First-principles data

interstitial carbon at an asymmetric grain boundary in bcc molybdenum (Σ23, 40.5°, (5 -14 3)∥(-5 -13 6)), site ranked 2 of 82 by stability with a machine-learned interatomic potential (1 = most stable), 0.66 solute atoms/nm² / RPBE (remark: not checked against measurements) / segregation energy from its most stable site in bulk Mo (negative if bound): -2.18 eV